Simulation summary

ZrWC (P-62m) by DFT-PBEsol => volume 13.2 Å³/atom
rhombohedral VLi3S3Se (R3m) by DFT-r2SCAN (remark: without LO-TO splitting) => highest zone-center phonon 524 cm-1
cubic Zr3MgN (Pm-3m) by DFT-r2SCAN => resistivity at 300 K 33.3 μΩ cm
monoclinic Bi2SrO4 (C2/m), +2% strain applied along the [001] axis by r2SCAN+D3(BJ) => longest distance from Bi to its first shell of neighbours 2.275 Å, mean transverse strain -0.216 %
trigonal Ba4B2O6BrCl (P3m1) by LAK (remark: doubtful: it includes the strain energy of another functional's geometry) => formation energy -3.06 eV/atom
orthorhombic IF3 (Cmc2_1), pressurized to 4 GPa by r2SCAN+D3(BJ) (remark: doubtful: it relaxed to a cell whose proportions differ from the given one's by over 8%) => lowest optical phonon at the zone centre (negative if imaginary) 51.15 cm⁻¹
trigonal TaHfSi2C4 (P3m1) by SevenNet-0 (machine-learned potential) => volume 12.6 Å³/atom
orthorhombic ordered Mg0.75Cd0.25O (Pmmm), +1.5% strain applied along the [100] axis by DFT-HSE06 => calculated band gap 3.37 eV
monoclinic Pb5MgSSe5 (P2/m), +3% (001) biaxial strain by DFT-r2SCAN => energy relative to the unstrained cell 10.99 meV/atom, mean in-plane stress, positive in tension 2.061 GPa
CsCl-type AlRh, +2% (111) biaxial strain by DFT-PBEsol => lowest optical phonon at the zone centre (negative if imaginary) 255.2 cm⁻¹
triclinic Hf2S4Br3Cl (P1) by rVV10 => volume 25.6 Å³/atom
rhombohedral Al4Pt (R-3m) by SevenNet-l3i5 (machine-learned potential) => elastic constant C44 19.93 GPa, Poisson's ratio (Hill average) 0.404, longitudinal speed of sound in a polycrystal 4.420 km/s, transverse speed of sound in a polycrystal 1.775 km/s, elastic Debye temperature 238.8 K
tetragonal AlPtCa (P4/nmm) by DFT-HSE06 (remark: without LO-TO splitting) => highest zone-center phonon 311 cm-1
hexagonal AlAu2Ag (P6_3/mmc) by SOGGA => formation energy -0.18 eV/atom
tetragonal Al5Rh4Ta (P4/mmm), in the TaNi4Al5 lattice by DFT-HSE06 => calculated band gap 0.00 eV
orthorhombic Cs3FrI4 (Cmmm) by DFT-HSE06 => formation energy -1.75 eV/atom